crystal & symmetry & theory & remark & result \\
\hline
HfCo5 & P6/mmm & DFT (r2SCAN) & - & principal EFG component V$_{zz}$ at the Hf site 29.2 ×10²¹ V/m²; Hf-site field-gradient asymmetry parameter 0.00; abs(C$_Q$) for Hf 2383 MHz; Hf NQR frequency ν$_{NQR}$ (highest line) 511 MHz \\
CrFe2Ni & I-4m2 & DFT (r2SCAN) & metallic, and in good metals electrons carry most of the heat & Pugh's ratio B/G 2.05; speed of sound (longitudinal) 5.70 km s⁻¹; shear wave velocity 3.10 km s⁻¹; mean sound speed 3.45 km s⁻¹; θ$_{Debye}$ 453 K; minimum lattice thermal conductivity κ$_{min}$ 1.3 W/(m·K) \\
Zr$_6$CoGa$_2$ & P-62m, hexagonal & DFT (r2SCAN) & - & shear modulus 56.2 GPa; Young's modulus of elasticity 145 GPa; lateral contraction ratio ν 0.29; ρ 6.94 g cm⁻³; incompressibility K 114 GPa; A$_U$ 0.00 \\
Ag(OH)F & P2$_1$2$_1$2$_1$, orthorhombic & r²SCAN shifted to the HSE06 gap & - & n(0) 2.72; high-frequency dielectric constant 7.40; index of refraction at 589 nm 3.54; long-wavelength refractive-index anisotropy 0.529; Δn(589 nm) 0.435; direct absorption onset at α = 1 μm⁻¹ 1.80 eV \\